TaNbCN in Amm2, relaxed from orthorhombic Amm2 by PBEsol -> atomic volume 11 Å3/atom